Calculated properties

When Sc5PtNi4 (space group P4/mmm) is calculated with GGA-PBEsol, the bulk modulus is 124 GPa.
We ran rVV10 on a V_Te[0] center (next to 1 Ge and 2 Sn) in ordered Sn₀.₅Ge₀.₅S₀.₂₅Te₀.₇₅ (space group Pm) (pure-element reservoirs, 32-atom supercell) and found that its formation energy is 1.53 eV.
We ran PET-OMAD-S (machine-learned potential) on a V_Sb[0] center in AuNiSb (space group F-43m) (pure-element reservoirs, 24-atom supercell) and found that its formation energy is 2.89 eV.
We ran r2SCAN+SOC on the Mg₂Au₃Bi (110) surface (space group P4/mmm) (slab thickness = 4.7 Å) (remark: doubtful: it includes the strain energy of another functional's geometry) and found that its surface energy is 0.66 J/m2.
We ran r²SCAN on HfTi3N4 (space group I4/mmm) and found that its lattice constant a is 4.325 Å and its lattice constant c is 8.647 Å.
We ran HSE on a V_Fe[0] center in Nb₂Fe (space group I4/mmm) (simulation box of 27 atoms) and found that its density of states within about 0.4 eV of the Fermi level is 0.541 states/eV per atom, its spin polarisation near the Fermi level is 11.22 %, its net spin moment of the cell is 6.63 μB and its largest spin moment on one atom is 2.559 μB.
We ran HSE on ordered Rb₂Se₀.₅Te₀.₅ (space group R-3m) and found that its formation energy is -1.13 eV/atom.
We ran r2SCAN+SOC on Sc₅GeS₅ (space group C2/m) and found that its density of states within about 0.4 eV of the Fermi level is 0.222 states/eV per atom.